PET-OMat-S (machine-learned potential) gives substitutional P on the B site in NbPtB [Cmcm, #63] (substituted fraction x = 1/10) a ΔE$_{sub}$ of 0.6 eV.
SevenNet-0 (machine-learned potential) gives substitutional Pd on the Au site in Au$_2$In [I4/mmm, #139] (substituted fraction x = 1/18) a ΔE$_{sub}$ of -0.6 eV.
DFT-PBEsol predicts that substitutional Hg on the In site (2-fold site) in IrIn$_3$ [P4$_2$/mnm, #136] (substituted fraction x = 1/24) has a ΔE$_{sub}$ of -0.1 eV.
r2SCAN+rVV10+SOC gives substitutional As on the P site in Sr$_2$Pd$_4$PSb$_3$ [P$\bar{4}$m2, #115] (substituted fraction x = 1/4) (remark: doubtful: it includes the strain energy of another functional's geometry) a ΔE$_{sub}$ of -0.3 eV.